Within PET-OMat-S (machine-learned potential), CoB [Pnma] is found to have a bulk modulus of 294 GPa.
Ru2NiPtSi2 [No. 123] was studied in HSE06, where its bulk modulus equals 240 GPa.
MgLaAu2Zn2 [C2/m] was studied in HSE06, where its bulk modulus equals 78 GPa.
Within MACE-MPA-0 (machine-learned potential), TiNi6As [P4/mmm] is found to have a bulk modulus of 184 GPa.